Computed values

Formula & Space group & Functional & Result \\
\hline
PaPrB$_{4}$C$_{4}$ & P4/m & PBEsol, fully quasi-harmonic & PBEsol orientation-averaged coefficient of linear thermal expansion α at 300 K in the full quasiharmonic approximation 5.0 ppm/K \\
AlCuSc & P$\bar{6}$2m & PBEsol, fully quasi-harmonic & PBEsol orientation-averaged coefficient of linear thermal expansion α at 300 K in the full quasiharmonic approximation 12.0 ppm/K \\
SnPbCa & Cmcm & DFT (PBEsol) & PBEsol orientation-averaged coefficient of linear thermal expansion α at 300 K in the full quasiharmonic approximation 26.4 ppm/K; fraction of the positive thermal expansion canceled by negative-Grüneisen modes at 300 K (PBEsol) 0.0 %; PBEsol adiabatic pressure derivative of temperature (∂T/∂p)_S at 300 K 13.4 K/GPa \\
Th5Bi3Sb & P63/mcm & DFT (PBEsol) & PBEsol orientation-averaged coefficient of linear thermal expansion α at 300 K in the full quasiharmonic approximation 10.9 ppm/K; fraction of the positive thermal expansion canceled by negative-Grüneisen modes at 300 K (PBEsol) 0.0 %; mismatch in average coefficient of linear thermal expansion (CLTE) between 300 and 1000 K against a reference of 8 × 10⁻⁶/K (PBEsol) 2.6 ppm/K \\
GdCo3B2 & P6/mmm & DFT (PBEsol) & PBEsol orientation-averaged coefficient of linear thermal expansion α at 300 K in the full quasiharmonic approximation 8.5 ppm/K; proportion of the positive thermal expansion contribution cancelled by negative-Grüneisen phonons at 300 K in PBEsol 0.0 % \\
GaNbScC & P$\bar{6}$m2 & PBEsol, fully quasi-harmonic & PBEsol orientation-averaged coefficient of linear thermal expansion α at 300 K in the full quasiharmonic approximation 7.3 ppm/K \\
YNiAl2 & Cmcm & DFT (PBEsol) & PBEsol orientation-averaged coefficient of linear thermal expansion α at 300 K in the full quasiharmonic approximation 10.1 ppm/K; fraction of the positive thermal expansion canceled by negative-Grüneisen modes at 300 K (PBEsol) 0.0 % \\
Nb$_{3}$B$_{3}$C & Cmcm & DFT (PBEsol) & PBEsol orientation-averaged coefficient of linear thermal expansion α at 300 K in the full quasiharmonic approximation 5.2 ppm/K; fraction of the positive thermal expansion canceled by negative-Grüneisen modes at 300 K (PBEsol) 0.0 %; isochoric thermal pressure coefficient γ$_{V}$ (PBEsol, 300 to 1000 K) 5.57 MPa/K \\
AlCr$_{4}$B$_{4}$ & Immm & DFT (PBEsol) & PBEsol orientation-averaged coefficient of linear thermal expansion α at 300 K in the full quasiharmonic approximation 6.3 ppm/K; proportion of the positive thermal expansion contribution cancelled by negative-Grüneisen phonons at 300 K in PBEsol 0.0 % \\
CaBe2Ge2-type Ir$_{2}$PrSi$_{2}$ & - & PBEsol, fully quasi-harmonic & PBEsol orientation-averaged coefficient of linear thermal expansion α at 300 K in the full quasiharmonic approximation 7.2 ppm/K \\
Cu$_{2}$SmLiP$_{2}$ & P$\bar{3}$m1 & DFT (PBEsol) & PBEsol orientation-averaged coefficient of linear thermal expansion α at 300 K in the full quasiharmonic approximation 17.8 ppm/K \\
ReB$_{6}$ & P$\bar{6}$m2 & PBEsol, fully quasi-harmonic & PBEsol orientation-averaged coefficient of linear thermal expansion α at 300 K in the full quasiharmonic approximation 4.7 ppm/K \\
Ag$_{2}$YbSi$_{2}$ & I4/mmm & PBEsol, fully quasi-harmonic & PBEsol orientation-averaged coefficient of linear thermal expansion α at 300 K in the full quasiharmonic approximation 15.3 ppm/K \\
ZrHf & P$\bar{6}$m2 & PBEsol, fully quasi-harmonic & PBEsol orientation-averaged coefficient of linear thermal expansion α at 300 K in the full quasiharmonic approximation 6.6 ppm/K \\
Tc$_{2}$HfPa & Fm$\bar{3}$m & PBEsol, fully quasi-harmonic & PBEsol orientation-averaged coefficient of linear thermal expansion α at 300 K in the full quasiharmonic approximation 6.6 ppm/K \\
InTl$_{5}$Dy$_{2}$ & I4/mmm & DFT (PBEsol) & PBEsol orientation-averaged coefficient of linear thermal expansion α at 300 K in the full quasiharmonic approximation 23.3 ppm/K; fraction of the positive thermal expansion canceled by negative-Grüneisen modes at 300 K (PBEsol) 0.0 %; PBEsol-calculated average linear TEC mismatch with a 21 × 10⁻⁶ K⁻¹ target at T = 300 K 0.9 ppm/K \\